DFT results

crystal & space group & functional & remark & calculated band-gap energy [eV] \\
\hline
MnNiPdS₆ & P312, No. 149 & r2SCAN+rVV10 & not the ground state & 0.00 \\